DFT results

Task: estimate the RPBE result for rhombohedral ordered PbZr0.5Hf0.5O3 in R3m, no. 160.
Answer: conduction-band effective mass 0.38 m₀